* cubic Cs₃Sb: HSE06@PBE calculated bandgap 1.5 eV [experiment: band gap 1.6 eV (DO3)]